{"compound": "Sr9YAg4Zn2", "space_group": "Cm", "system": "middle pair", "method": "DFT (r2SCAN)", "remark": "doubtful: the cell, or its vacuum, may be too small for this result", "pair binding energy (negative = bound) [eV]": 0.102}
{"compound": "Y2ScAlO6", "space_group": "C2/m", "system": "O-site P (3-fold site), 1-in-36 replacement", "method": "DFT (r2SCAN)", "total spin magnetic moment of the cell [Bohr magnetons]": 1, "maximum local spin moment [Bohr magnetons]": 0.392}
{"compound": "Cd6HgTe7", "space_group": "P1", "system": "neutral H interstitial, 28-atom simulation cell, with respect to the elemental phases", "method": "DFT (PBEsol)", "defect formation energy [eV]": 1.4}
{"compound": "AgInTiS3(010) slab", "space_group": "Cmcm", "system": "22.7-Å-thick slab", "method": "DFT (PBEsol)", "remark": "doubtful: the k-mesh, or the interpolation on it, may be too coarse", "γ_surf [J/m²]": 0.5}
{"compound": "HfSeH2", "space_group": "R-3m", "system": "isolated sheet, 2 layers thick", "method": "HSE06+D3", "ionisation energy [eV]": 5.9}
{"compound": "MgZnGeO4", "space_group": "Imma", "method": "mBJ", "remark": "doubtful", "reciprocal of the direction-averaged inverse hole effective mass [m₀]": 1.750}
{"compound": "UPS(100) slab", "space_group": "P4/nmm", "system": "14.8-Å-thick slab", "method": "DFT (r2SCAN)", "electronic density of states near the Fermi level (within about 0.2 eV) [states/eV per atom]": 0.712, "spin polarisation in the vicinity of the Fermi level [%]": 74.24, "maximum local spin moment [Bohr magnetons]": 2.417}
{"compound": "Zr4GaPN2(11-20) slab", "space_group": "P-6m2", "system": "6.6-Å-thick slab", "method": "hybrid DFT (HSE06)", "electron work function [eV]": 3.0}
{"compound": "Fr4Mg2Se3S", "space_group": "Cm", "method": "MS-PBEl", "ΔH_f [eV atom⁻¹]": -1.3}
{"compound": "TlOCl", "system": "isolated sheet", "method": "DFT (r2SCAN)", "electron affinity χ [eV]": 6.4}
{"compound": "Hf4NbC2N3", "space_group": "Cm", "method": "vdW-DF3-opt1", "remark": "doubtful: it includes the strain energy of another functional's geometry", "ΔH_f [eV atom⁻¹]": -1.6}
{"compound": "Sc6InGa", "space_group": "P4/mmm", "method": "HISS", "electronic density of states near the Fermi level (within about 0.4 eV) [states/eV per atom]": 1.119}
{"compound": "BeZnCuGaS4", "space_group": "I-4", "method": "hybrid DFT (HSE06)", "calculated band gap E_g [eV]": 3.3}
{"compound": "Mg2Hg4MnZnTe8", "space_group": "I-42m", "method": "MACE-MPA-0 (machine-learned potential)", "modulus of rigidity (Hill average) [GPa]": 14.15, "Hill Young's modulus E_H [GPa]": 37.61, "highest zone-center phonon frequency of the computed cell [cm-1]": 235.8, "formation energy referenced to the P-4m2 phases of MgHg2ZnTe4 and MgHg2MnTe4 [meV atom⁻¹]": -2.033, "Poisson's ratio ν_H in the Hill approximation": 0.329, "aggregate compressional wave velocity V_P [km s⁻¹]": 3.065}
{"compound": "Mn2SnS6", "space_group": "C2/m", "system": "isolated sheet, 2 layers thick", "method": "DFT-LDA", "remark": "doubtful: the gap is so narrow that the bands may be crossed or inverted", "calculated band gap E_g [eV]": 0.1}
{"compound": "CaZnGa3", "system": "(100)-oriented film, roughly 8 Å in thickness, outermost Ca sites occupied by Eu", "method": "DFT (r2SCAN)", "net spin moment [μ_B/atom]": 0.7}